| crystal | case | functional | remark | bond distance R(Au–H) [Å] | shortest Au–Au bond [Å] | largest bonded Au–Au distance [Å] |
|---|---|---|---|---|---|---|
| bare Au(111) | surface Au atom (bonded to H and 9 Au; 0.1 Å above the adsorbate-free surface's top heavy atom; one of 4 alike) beside the adsorbed product of the step H2 → H* + H* (H2 dissociates at a bond to H), coverage 0.86 per nm² | r2SCAN+rVV10 | the real surface's full reconstruction is left out; the product may have lower forms | 1.89 | 2.84 | 3.06 |